Computed values

PBEsol predicts that a Mg_Mn center (site 1 of 2) in intermetallic WMn2 [P63/mmc, no. 194] (1 out of 24) has a DOS near E_F (about ±0.4 eV) of 1.258 states/eV per atom.